formula & system & method & remark & C_Q(¹⁷O) [MHz] \\
\hline
amorphous InGaZnO4 (cooled at 270 K/ps) & O atom (bonded to 1 In and 3 Zn; 3.90 Å from the defect) at an O vacancy holding one H (charge -1; as H on metal; the missing O was bonded to 2 In and 2 Zn; nearest metals Zn at 1.8 Å, In at 2.1 Å, Zn at 2.1 Å, In at 2.4 Å and Ga at 3.3 Å) & HSE06 on r2SCAN geometries & such values missed their lab check; a learned potential made the glass; it may ionize in a larger cell; metals trap two of the electrons, and in HSE06 such forms are almost never as stable as charge +1 & 1.32 \\
amorphous oxide with a metal composition of In:Ga:Zn = 2:1:1 & O atom (bonded to 2 In and 1 Zn; to 2 In and 1 Ga without the defect; 2.14 Å from the defect) at an O vacancy (charge +2; the missing O was bonded to 2 In and 2 Zn; nearest metals Zn at 1.8 Å, Zn at 2.1 Å, In at 2.3 Å, In at 2.7 Å and Ga at 3.3 Å) & HSE06 on r2SCAN geometries & such values missed their lab check; a learned potential made the glass; includes a lasting rearrangement of the glass & 6.22 \\